Ga3BN4 (space group Cm) by HSE => assured m*_DOS,h (HSE06) 1.07 m_0